CoFe in Cmmm, -1% uniaxial strain along [001] / PBEsol (remark: doubtful) / DOS within ~0.2 eV of E_F 0.905 states/eV per atom / mean magnitude of the group velocity on the Fermi surface 3.455 10⁵ m/s / E(ε) − E(0) 0.948 meV/atom
Hf1 N2 Ti2 Zr1 in #4, -2.4% biaxial strain in the (010) plane / PBE / atomic volume 13.9 Å³/atom